First-principles data

* Si0.5Ge0.5(100)-(2×1), with one Cl on each dimer atom, etch step (*Si)2GeCl2 + HCl(g) → (*Si)GeCl3 + *SiH (HCl breaking the Ge-Si back bond; once the site has reacted with 1 Cl2), at a site where one Ge atom starts bonded to Cl at 2.14, Cl at 2.24, Si at 2.37, Si at 2.46 Å, 1.22 nm² cell: rev-vdW-DF2//r2SCAN+rVV10 (remark: r2SCAN+rVV10 missed its lab check on barriers; includes the strain of a crowded layer; one random arrangement of the alloy) activation energy from the adsorbed state 1.29 eV, ETS relative to the separated reactants 1.12 eV, barrier height for the reverse reaction 1.80 eV, effective barrier, defined as the largest rise from any state to a later state 1.29 eV